Simulation summary

Q: What does PBEsol on r2SCAN+rVV10 geometries give for the layered Ruddlesden-Popper perovskite Ba4Zr3O10 (I4/mmm, zero stress, ideal RP cell axes, a ≤ b) (remark: this method missed its lab check)?
A: The ε∞ along a is 4.74, the ε∞ along b is 4.74 and the ε∞ (E ∥ c) is 4.78.

Task: estimate the transition-state theory on ωB97M(2)//PBE0-D3(BJ) result for the gas-phase reaction GeCl3(NEtMe) → GeCl3(NHMe) + C2H4 (remark: not checked against measurements).
Answer: log10 of the high-pressure-limit unimolecular rate constant k∞ in s⁻¹ at 200 °C -20.2, log10 of the high-pressure-limit unimolecular rate constant k∞ in s⁻¹ at 300 °C -14.3 and log10 of the high-pressure-limit unimolecular rate constant k∞ in s⁻¹ at 400 °C -10.2

Q: What does r2SCAN meta-GGA give for C_N in ordered Ga0.125Al0.875N (Cm) (ordered alloy, lattice site 2a, coordination shell Al ×3, Ga ×1 at avg. 1.91 Å) (remark: this charge state isn't settled)?
A: The d_min(C–N), q = +5 is 1.21 Å, the off-center displacement of C (charge state +5) is 1.88 Å, the d_min(C–Al), q = +2 is 2.06 Å, the off-center displacement of C (charge state +2) is 0.03 Å, the d_min(C–Al), q = +1 is 1.96 Å and the off-center displacement of C (charge state +1) is 0.05 Å.

Task: estimate the r2SCAN meta-GGA result for an ordered alloy formed by replacing 1 out of every 8 Si atoms with Ge in elemental silicon (Fd-3m) (P-43m Si7Ge cell, zero net charge, [111] tensile loading, transverse and shear stresses relaxed).
Answer: transverse strain perpendicular to the loading direction and to [1-10] at 1% tensile strain -0.2 %, transverse strain perpendicular to the loading direction and to [1-10] at 2.5% tensile strain -0.4 %, transverse strain perpendicular to the loading direction and to [1-10] at 5% tensile strain -0.7 %, transverse strain perpendicular to the loading direction and to [1-10] at 7.5% tensile strain -1.0 %, transverse strain perpendicular to the loading direction and to [1-10] at 10% tensile strain -1.2 % and transverse strain perpendicular to the loading direction and to [1-10] at 12.5% tensile strain -1.3 %

Task: estimate the HSE06 on r2SCAN geometries result for an O atom (bonded to 3 In; 3.66 Å from the defect) at an O vacancy holding one H (charge +1; as H on metal; the missing O was bonded to 2 In and 1 Ga; nearest metals Ga at 1.9 Å, In at 2.1 Å, In at 2.7 Å, In at 3.5 Å and In at 3.6 Å) in amorphous form of InGaZnO4 (remark: such values missed their lab check; a learned potential made the glass).
Answer: ¹⁷O quadrupole coupling constant (C_Q) 4.90 MHz

Q: What does r2SCAN meta-GGA give for H_i-v_In in CuAu-I ordered In0.5Ga0.5As (ordered model with indium and gallium on alternate (001) planes (actual alloy mostly disordered), defect charge -2)?
A: The net Bader charge of one arsenic atom located 2.1 Å from the centre of the defect is -0.28 e, the net Bader charge of one arsenic atom located 2.4 Å from the centre of the defect is -0.56 e, the q_Bader(As) averaged over 2 atoms 2.6 Å from the defect center is -0.54 e, the q_Bader(Ga) averaged over 2 atoms 3.7 Å from the defect center is 0.67 e, the net Bader charge of one indium atom located 3.7 Å from the centre of the defect is 0.70 e and the q_Bader(Ga) averaged over 2 atoms 4.0 Å from the defect center is 0.64 e.

Task: estimate the r2SCAN+rVV10 result for a free-standing (-111) slab of monoclinic (P21/c) Hf0.5Zr0.5O2 with 5 cation layers (cations ordered in alternating Hf and Zr planes, 4 H2O per surface, in-plane cell area 44 Å²) (remark: the same calculation in HSE06 missed its lab check; some molecules are loosely bound and turn easily; sensitive to the arrangement of H; the k-mesh can miss a band edge).
Answer: bulk-referenced IP of the surface with the higher vacuum energy 5.58 eV and IE from the bulk valence band edge (lower-E_vac face) 5.55 eV

Task: estimate the rev-vdW-DF2 with spin-orbit coupling result for a 5-layer stack of WSe2 in AbA CaC BcB CbC BcB stacking (site order: bottom to top, uppercase = anion) (remark: not checked against measurements).
Answer: energy of the conduction band bottom at 0.56 of the Γ-to-K line with the top-side vacuum level set to zero -4.086 eV, projected weight of the lowest-energy conduction band state on layer 1 from the bottom 6 %, projected weight of the lowest-energy conduction band state on layer 2 from the bottom 23 %, projected weight of the lowest-energy conduction band state on layer 3 from the bottom 43 %, projected weight of the lowest-energy conduction band state on layer 4 from the bottom 18 % and projected weight of the lowest-energy conduction band state on layer 5 from the bottom 10 %

Q: What does PBEsol + a wind-force scattering model give for the vacancy-mediated Al self-diffusion jump in ReAl6 (Cmcm) (Al(8g) → equivalent site, jump length 2.74 Å, fractional displacement (-0.36, 0, 0)) (remark: the same calculation in r2SCAN missed its lab check; its sign is often wrong in transition metals)?
A: The electron-wind coefficient K = Z*_wind ρ for current along the jump (negative for a push along the electron flow) is 99 μΩ cm.

Task: estimate the DD-r2SCAN + one-dimensional multiphonon theory with HSE06 coupling result for Cr_Si in 4H-carborundum (P63mc) (Si(k) site, total magnetization 2 μ_B (q = 0) and 3 μ_B (q = -1)) (remark: from an extrapolated curve; such values missed their lab check badly, and real capture can be far faster).
Answer: direct MPE electron capture cross section at 300 K (initial charge 0) 1.2e-16 cm²

Task: estimate the HISS result for O interstitial near the amorphous SiO2/amorphous InGaZnO4 interface (within amorphous SiO2, 1.6 Å off interface 2, attached to 2 O in charge state q = +2, to 2 Si in charge state q = -2, electron chemical potential at the VBM of a-InGaZnO4, O2 molecules as reference) (remark: one site in one model; its depth differs with its charge; not checked against measurements).
Answer: ΔHf (q = +2) 1.65 eV and ΔHf (q = +1) 1.25 eV

Q: What does HSE06 hybrid DFT give for an ordinary bond between two Si atoms with extra F close to where SiO2 meets the (001) face of silicon (interface model 3) (d_int = 1.6 Å (in Si, from interface #1)) (remark: one site in one model; the passivant doesn't stay bonded at the defect; the defect moves or rebonds away from this site; not checked against measurements)?
A: The binding energy (positive = bound) relative to interstitial F located 8.1 Å into the Si, with the Fermi level at the Si valence band maximum is 1.16 eV, the binding energy with respect to the fluorine interstitial 8.1 Å deep in the silicon (positive when bound) for a Fermi level in the middle of the silicon band gap is 1.54 eV and the energy gained on trapping F from an interstitial site 8.1 Å deep in the Si with EF at the bottom of the Si conduction band is 1.72 eV.

Q: What does LC-ωPBE-D3(BJ)/SMD//B3LYP-D4 give for the SiH2(OH)-Si(SiH3)2GeH3 + H2O2 reaction in water (Si-Si bond oxidation, SiGe cluster model) (microsolvated by 3 additional H2O, c(etchant) = 1 mol/L, oxidation in multiple steps) (remark: this method missed its lab check)?
A: The G(reactant complex) − G(separated reactants) at 25 °C is 23.0 kJ/mol, the free energy of intermediate 1 (adduct) at 25 °C with respect to the separated reactants is 80.7 kJ/mol, the ΔG of the second intermediate vs. separated reactants (adduct, 25 °C) is 47.3 kJ/mol, the Gibbs energy of the third transition state relative to the separated reactants (Si-O forms, Si-Si breaks, O-O breaks and H transfer, 25 °C) is 107.7 kJ/mol and the ΔGPC relative to isolated reactants (T = 25 °C) is -468.1 kJ/mol.

Q: What does RPBE//rev-vdW-DF2 give for CHCHCH adsorbed on the Si-terminated (112) surface of tetragonal WSi2 (remark: the same calculation in rev-vdW-DF2 missed its lab check)?
A: The E_f (vs. CH4(g), H2(g)) is 3.92 eV.

Task: estimate the r2SCAN+rVV10 result for a parallel bilayer of boron phosphide on MoS2 in AbA Ab stacking (sites lettered from the bottom, anions in capitals, strained to a common lattice) (remark: not checked against measurements).
Answer: energy relative to AbA Bc stacking 44.29 meV per unit cell, vertical separation between the closest atomic planes of neighboring layers 3.682 Å and potential step (top vacuum minus bottom vacuum) 111.9 mV

Task: estimate the r2SCAN + a Boltzmann size-effect model result for Li2RhGa (F-43m) ((110) top surface, current in that plane and perpendicular to [1-10], single crystal with fully diffuse surfaces) (remark: not checked against measurements; its bulk resistivity comes from a calculation that missed its lab check).
Answer: 295 K resistivity of a square nanowire, 5 nm × 5 nm cross-section 30.7 μΩ cm, 295 K resistivity of a square nanowire, 10 nm × 10 nm cross-section 19.3 μΩ cm and 295 K resistivity of a square nanowire, 20 nm × 20 nm cross-section 13.4 μΩ cm